Calculated properties

2H-YCuO2, -0.8% uniaxial strain along [0001] | MS-B86bl | strain energy: 1.714 meV per atom | uniaxial stress (tension positive): -1.489 GPa
AuGa (P6_3/mmc, no. 194), on the lattice of AuSn | DFT-PBEsol | lowest zone-centre optic mode frequency (negative when imaginary): -32.07 1/cm
CrFePd8Au2 (Fmmm) | DFT-r2SCAN (remark: not the ground state) | density ρ: 12.36 g cm⁻³ | mean distance to the closest neighbouring atom: 2.705 Å | unit cell dimension a: 5.664 Å | b-axis length: 7.658 Å | length of lattice vector c: 16.77 Å | mean interatomic distance between iron and its 12 nearest neighbouring atoms: 2.739 Å
MgMn2Au3 (P4/mmm, no. 123) | DFT-PBEsol (remark: not the ground state) | net magnetic moment μ: 1.35 μB per atom